Computed values

[PET-OMAD-S (machine-learned potential)] AlGa2P2As (I-4m2, #119): arithmetic mean of the Voigt and Reuss shear moduli = 42.06 GPa, E_VRH = 106.2 GPa, elastic stiffness constant C11 = 138.8 GPa, elastic stiffness constant C12 = 29.72 GPa, elastic stiffness constant C13 = 56.12 GPa, elastic stiffness constant C33 = 111.2 GPa
[PBEsol] CdZn2Se2Te (P3m1): arithmetic mean of the Voigt and Reuss shear moduli = 20.01 GPa, E_VRH = 53.32 GPa, elastic stiffness constant C11 = 80.80 GPa, elastic stiffness constant C12 = 36.86 GPa, elastic stiffness constant C13 = 35.44 GPa, elastic stiffness constant C33 = 102.7 GPa